Computed values

## amorphous SiO2 with 4.1 OH per nm², band of the O-H stretch of hydrogen-bonded OH bonded to Si (one mode per cell) at the reacting site before the step O-H* + O-HfI3* → (O)2HfI2* + HI (earlier: HfI4 binds at O-H and loses I as HI), 1.5 nm² cell
rev-vdW-DF2 results
remark: such values missed their lab check in r2SCAN+rVV10; one small patch, and a learned potential made the glass
harm. freq.: 3379 cm^-1